DFT results

IrRu₃ [Pmmn, #59]; r2SCAN; bandgap calculated with spin–orbit coupling (SOC): 0.00 eV
ZnRu₄Si₃ [P4/mmm, #123]; r2SCAN; plasma frequency ω_p: 6.19 eV; Fermi-surface rms average of v_F: 6.29 ×10⁵ m/s; ρ_0λ product: 9.72 ×10⁻¹⁶ Ω m²; lowest plasma frequency ω_p: 5.97 eV; largest intraband plasma frequency: 6.30 eV; resistivity × MFP along the best axis: 9.48 ×10⁻¹⁶ Ω m²